Simulation summary

gas-phase reaction ZnMe(OEt) → ZnMe(OH) + C2H4 by PBE0-D3(BJ) (remark: not checked against measurements) -> Δ‡H at 298 K (one step) 245.9 kJ mol⁻¹, entropy of activation at 298 K and 1 bar (one step) 0 J/(mol K)
gas-phase protolytic ligand exchange between MoCl₅ and (CH₃)₃CNH₂ forming Mo((CH₃)₃CNH)Cl₄ and HCl by r2SCAN-D4//ωB97X-D3(BJ) (remark: the same calculation in ωB97M-V missed its lab check on activation energies) -> Δ‡H at 298 K (doublet PES, referenced to separated reactants) 6.5 kJ mol⁻¹
gas-phase reaction SiH4 → SiH2 + H2 by r2SCAN-D4//PBE0-D3(BJ) (remark: the same calculation in ωB97M-V missed its lab check; the saddle lies below the separated products) -> Δ‡H at 298 K (one step) 218.6 kJ mol⁻¹
gas-phase oxidative addition CoCp(CO) + H2O → CoHCp(OH)(CO) by PW6B95-D3(BJ)//ωB97X-D3(BJ) (remark: the same calculation in ωB97M-V missed its lab check on activation energies) -> 298 K activation enthalpy for the singlet channel measured from the separated-reactant asymptote 113.8 kJ mol⁻¹